Simulation summary

With DFT-PBEsol, we obtain for Br₆PtRa (space group #166) a hole effective mass (harmonic mean over directions) of 1.200 m_e. With r2SCAN+D3(BJ), we obtain for Mg₃Se₄Sn (space group #121) a hole effective mass (harmonic mean over directions) of 0.736 m_e. Calculations on a freestanding sheet of Ga₃S₂Se (space group #8) (2-layer stack) with r2SCAN+D3(BJ) yield a hole effective mass (harmonic mean over directions) of 4.286 m_e. Calculations on AgF₂Na (space group #12) with DFT-PBEsol (remark: doubtful) yield a hole effective mass (harmonic mean over directions) of 1.362 m_e.